{"compound": "Si2Cl6 adsorbate on CoSi2(111) (Si termination) precovered with acetylacetonate at 3.4 nm⁻²", "system": "1.49 nm² cell, acac: acetylacetonate", "method": "rev-vdW-DF2", "remark": "the surface itself rearranges; the layer rearranges into a lower form than its reference; the layer has a lower arrangement that the search missed", "longest Cl-Si bond length in the adsorbate [angstrom]": 2.06, "d(Si–Si) in the adsorbate [angstrom]": 2.35}
{"compound": "SiH2Cl2 on Si-terminated tetragonal WSi2(112) with 14.5 preadsorbed O atoms per nm²", "system": "1.24 nm² surface supercell", "method": "rev-vdW-DF2", "remark": "the surface itself rearranges; it may split as it lands; the layer has a lower arrangement that the search missed; may include a further rebuilding of the surface", "longest Cl-Si bond length in the adsorbate [angstrom]": 2.08, "intramolecular Si–H bond length of the adsorbed species [angstrom]": 1.48}
{"compound": "SiCl4 adsorbed on Si-terminated IrSi(011) (axes b < a < c) precovered with 3.8 PF3 per nm²", "system": "1.57 nm² cell", "method": "rev-vdW-DF2", "longest Cl-Si bond length in the adsorbate [angstrom]": 2.04}
{"compound": "SiHCl3 adsorbed on Si-terminated TaSi2(10-12) precovered with 7.9 CH3O per nm²", "system": "1.53 nm² cell", "method": "rev-vdW-DF2", "remark": "the surface itself rearranges; the layer rearranges into a lower form than its reference; an adsorbed state may be short-lived; the layer has a lower arrangement that the search missed; the search may have missed a lower arrangement of the layer; may include a further rebuilding of the surface", "longest Cl-Si bond length in the adsorbate [angstrom]": 2.06, "intramolecular Si–H bond length of the adsorbed species [angstrom]": 1.48}